Simulation summary

When delafossite CuFeO2 is calculated with HSE06+D3, the Fe spin magnetic moment ms is 4.04 μ_B. Experimentally, it has an ordered moment of 4.4 μB (delafosite, for Fe).
When rhombohedral TaSe2 (#166) is calculated with r2SCAN+rVV10, the energy above the convex hull is 38 meV atom⁻¹.
When F-43m SiGe(110) on P-3m1 Ag2BaS2(0001) is calculated with r2SCAN+rVV10, the interfacial dipole energy is 0.56 eV.
We ran r2SCAN on a-Ni69Si31 (at.%) (remark: a learned potential made the glass) and found that its Young's modulus (Y) is 121.124 GPa.
We ran r2SCAN on cubic Zn4P6N12S (#217) (T = 600 K) and found that its percentage contribution of four-phonon processes to the scattering of heat-carrying phonons is 8 and its percentage contribution of tunneling to thermal conductivity is 4.
When conduction electrons in orthorhombic LaTe2 (#28) is calculated with HSE06 + SOC, the 900 K Seebeck coefficient when doped to 1e+20 carriers per cubic centimeter is 36 μV K⁻¹.
When the complex formed by a substitutional strontium impurity at the lanthanum site and an oxygen vacancy in rhombohedral LaAlO3 is calculated with HSE06 (remark: a level of Sr_La–v_O may be missing), the pairing energy (positive = bound) for (Sr_La–V_O)^{+1} formed from Sr_La^{-1} + V_O^{+2} is 0.39 eV, the pairing energy (positive = bound) for (Sr_La–V_O)^{0} formed from Sr_La^{-1} + V_O^{+1} is 0.17 eV and the pairing energy (positive = bound) for (Sr_La–V_O)^{-1} formed from Sr_La^{-1} + V_O^{0} is -0.08 eV.
We ran r2SCAN on trigonal Ba6AgP (#163) and found that its asymmetry parameter of the electric field gradient at P is 0.00.
When Ba3GdInS6 (R-3c) is calculated with r2SCAN + SOC, the orbital moment of Gd for c-axis magnetisation is 0.013 μ_B and the mL(Gd) with spins along the a direction is 0.019 μ_B.
When orthorhombic Hg(NH2)Cl (#51) (T = 300 K) is calculated with r2SCAN+rVV10, the heat-capacity-weighted anharmonic linewidth (% of frequency) is 5.9.
We ran r2SCAN on the Mössbauer hyperfine parameters of 193Ir in orthorhombic Ca6IrZn (#38) and found that its Ir quadrupole splitting is 0.69 mm/s, its principal EFG component Vzz at the Ir site is 4.39 ×10²¹ V/m² and its asymmetry parameter of the electric field gradient at Ir is 0.41.
We ran r2SCAN+rVV10 with HSE06 band edges on an orthorhombic silver sulfate (011)/orthorhombic bismuth sulfide (100) junction (remark: this method missed its lab check) and found that its electron barrier from the substrate into the film is 1.65 eV.
We ran r2SCAN+rVV10 on monoclinic La6OsCl11 (#12) and found that its total magnetic moment per atom is 0.00 μ_B/atom.
When tetragonal NiPt9In2 (#123) is calculated with r2SCAN, the asymmetry parameter of the electric field gradient at Ni is 0.06.
We ran r2SCAN on RbIr2F11 (Ibam) and found that its principal EFG component Vzz at the Ir site is 2.10 ×10²¹ V/m² and its asymmetry parameter of the electric field gradient at Ir is 0.22.
We ran GW (G0W0@r2SCAN) on tetragonal LaMg2H7 (#92) and found that its calculated bandgap energy is 4.15 eV.